RbCdSbBr₃Cl₃ (P1) by PBEsol → G_VRH 4.42 GPa, Young's modulus (Voigt–Reuss–Hill average) 11.86 GPa, ω_max(Γ) of the simulation cell 225.6 cm^-1, enthalpy of mixing ΔH_mix from the P312 end members RbCdSbCl₆ and RbCdSbBr₆ -0.291 meV per atom, ν_H 0.341, v_L (polycrystal) 2.274 km s⁻¹
La2MgZnN (P4/mmm) by PET-OMat-S (machine-learned potential) → G_VRH 37.61 GPa, Young's modulus (Voigt–Reuss–Hill average) 93.92 GPa, elastic tensor component C11 125.5 GPa, elastic tensor component C12 31.00 GPa, elastic tensor component C13 39.09 GPa, elastic tensor component C33 94.15 GPa
CsRbNa₂S₂ (P4mm) by PET-OMAD-S+D3(BJ) (machine-learned potential) → G_VRH 12.70 GPa, Young's modulus (Voigt–Reuss–Hill average) 32.92 GPa, elastic tensor component C11 47.01 GPa, elastic tensor component C12 10.65 GPa, elastic tensor component C13 21.75 GPa, elastic tensor component C33 39.39 GPa
Ta₅Cr (P3̄m1) by SevenNet-0 (machine-learned potential) → G_VRH 10.64 GPa, Young's modulus (Voigt–Reuss–Hill average) 31.32 GPa, elastic tensor component C11 207.6 GPa, elastic tensor component C12 187.1 GPa, elastic tensor component C13 172.4 GPa, elastic tensor component C33 210.0 GPa